Simulation summary

| Crystal | Case | Method | Remark | Result |
|---|---|---|---|---|
| amorphous ternary oxide containing indium and zinc in a mole ratio of 1 to 5 | O atom (bonded to 1 In and 3 Zn; 3.78 Å from the defect) at an O vacancy holding two H (charge +2; as one H on metal and a hydroxyl; the missing O was bonded to 1 In and 3 Zn; nearest metals Zn at 1.9 Å, Zn at 2.2 Å, In at 2.3 Å, Zn at 2.8 Å and Zn at 3.1 Å) | r2SCAN | such values missed their lab check; a learned potential made the glass | electric quadrupole coupling constant C_Q of the O-17 nucleus -2.63 MHz; electric field gradient asymmetry parameter 0.24 |
| amorphous InGaZnO₄ (a-InGaZnO₄) | O atom (bonded to 1 Ga and 2 Zn; 2.76 Å from the defect) at interstitial H (charge +1; as a hydroxyl; nearest metals In at 2.6 Å, In at 2.7 Å, Ga at 3.0 Å, Ga at 3.0 Å and Zn at 3.4 Å) | r2SCAN | such values missed their lab check; a learned potential made the glass | electric quadrupole coupling constant C_Q of the O-17 nucleus 5.98 MHz; electric field gradient asymmetry parameter 0.31 |
| amorphous Ga₂O₃ (a-Ga₂O₃) | O atom (bonded to 3 Ga; 2.57 Å from the defect) at interstitial H (charge +1; as a hydroxyl; nearest metals Ga at 2.4 Å, Ga at 2.5 Å, Ga at 2.6 Å, Ga at 2.6 Å and Ga at 2.7 Å) | r2SCAN | such values missed their lab check; a learned potential made the glass | electric quadrupole coupling constant C_Q of the O-17 nucleus 6.62 MHz; electric field gradient asymmetry parameter 0.37 |
| amorphous mixed oxide of indium, gallium and zinc in the atomic proportions 3:1:1 | O atom (bonded to 3 In and 1 Ga; 2.05 Å from the defect) at an O vacancy holding two H (charge +2; as one H on metal and a hydroxyl; the missing O was bonded to 2 In and 2 Zn; nearest metals In at 2.0 Å, Zn at 2.2 Å, In at 2.4 Å, Zn at 2.7 Å and Zn at 3.1 Å) | HSE06 on r²SCAN geometries | such values missed their lab check; a learned potential made the glass | electric quadrupole coupling constant C_Q of the O-17 nucleus 3.05 MHz |
| amorphous ternary oxide containing indium and zinc in a mole ratio of 1 to 1 | O atom (bonded to 1 In and 3 Zn; 3.09 Å from the defect) at an O vacancy holding one H (charge +1; as H on metal; the missing O was bonded to 4 In; nearest metals In at 2.1 Å, In at 2.2 Å, In at 2.8 Å, Zn at 3.2 Å and In at 3.2 Å) | HSE06 on r²SCAN geometries | such values missed their lab check; a learned potential made the glass; includes a lasting rearrangement of the glass | electric quadrupole coupling constant C_Q of the O-17 nucleus 4.06 MHz |
| amorphous mixed oxide of indium, gallium and zinc in the atomic proportions 1:1:4 | O atom (bonded to 1 In, 1 Ga and 2 Zn; 3.34 Å from the defect) at interstitial H (charge +1; as a hydroxyl; nearest metals Ga at 2.4 Å, Zn at 2.6 Å, In at 2.6 Å, Ga at 3.1 Å and Ga at 3.5 Å) | r2SCAN | such values missed their lab check; a learned potential made the glass; the sign means little, as η is near 1 | electric quadrupole coupling constant C_Q of the O-17 nucleus -1.75 MHz; electric field gradient asymmetry parameter 0.96 |
| amorphous mixed oxide of indium, gallium and zinc in the atomic proportions 3:1:2 | O atom (bonded to 3 In and 1 Zn at 1.98 to 2.23 Å), quenched, defect-free, sample ID 2 | HSE06 on r²SCAN geometries | such values missed their lab check; a learned potential made the glass | electric quadrupole coupling constant C_Q of the O-17 nucleus 1.41 MHz |
| amorphous mixed oxide of indium, gallium and zinc in the atomic proportions 2:1:1 | O atom (bonded to 2 In and 1 Zn; to 3 In and 1 Zn without the defect; 1.92 Å from the defect) at an O vacancy (charge +2; the missing O was bonded to 3 In and 1 Zn; nearest metals In at 2.1 Å, In at 2.4 Å, Zn at 2.5 Å, In at 2.8 Å and Zn at 3.1 Å) | r2SCAN | such values missed their lab check; a learned potential made the glass; includes a lasting rearrangement of the glass | electric quadrupole coupling constant C_Q of the O-17 nucleus 4.47 MHz; electric field gradient asymmetry parameter 0.18 |